Simulation summary

Calculations on the reaction O-H* + AlMe3 → O-AlMe2* + CH4 (AlMe3 = trimethylaluminium) at a full inhibitor layer of aniline (bound by aniline + OH* → C6H6N* + H2O; 4.5 per nm²), less one molecule per cell, on amorphous Al2O3 with 7.2×10¹⁴ OH/cm² (1.11 nm² cell) with rev-vdW-DF2//r2SCAN+rVV10 (remark: not checked against measurements; one patch of a glass that a learned potential made; the slab has a lower form) yield a transition-state energy (relative to the separated reactants) of 0.10 eV, an activation barrier (from the adsorbed state) of 0.95 eV, a shift of the transition-state energy by the inhibitor (inhibited less uninhibited surface, each at its best site) of 1.42 eV, a reaction energy (from the separated reactants to the adsorbed products) of -1.67 eV and a reaction energy (from the separated reactants to the separated products) of -1.89 eV.

With r2SCAN+rVV10, we obtain for the reaction Si-O + H2O → Si-OH + H-O of one molecule with one Si-O bond in phosphosilicate glass with one P to eight Si (modelled as Si32P4O74) (at one 1.63 Å bond picked for a low transition state, with the attacked Si bonded to 4 O, and the leaving O to 2 Si at an angle of 126° to the bond) (remark: barely checked against measurements; the glass is a bond-switching model; probably about 0.2 eV too low, to judge by coupled cluster on molecules) a transition-state energy (relative to the free gas and the empty glass) of 0.30 eV and an activation barrier (from the molecule's lowest state beside the bond) of 0.71 eV.

Calculations on the reaction O-[C3H9Si]* + Ru(EtCp)2 → O-Ru(EtCp)* + [C3H9Si]EtCp (Ru(EtCp)2 = bis(ethylcyclopentadienyl)ruthenium) at a full inhibitor layer of (dimethylamino)trimethylsilane (bound by SiMe3(NMe2) + H* → SiC3H9* + C2H7N; 3.4 per nm²) on amorphous InGaZnO4 with 6.9×10¹⁴ OH/cm² (1.16 nm² cell) with r2SCAN+rVV10 (remark: not checked against measurements; from a constrained structure, not a true saddle; one patch of a glass that a learned potential made; the slab has a lower form) yield a transition-state energy (relative to the separated reactants) of 5.54 eV.

With RPBE//r2SCAN+rVV10, we obtain for the reaction nPrCOOH → C4H7O* + O* + H* (in which further bonds part too; nPrCOOH = butanoic acid) on W(110) (clean surface) (1.13 nm² cell) (remark: r2SCAN+rVV10 missed its lab check on barriers) a transition-state energy (relative to the separated reactants) of 0.07 eV.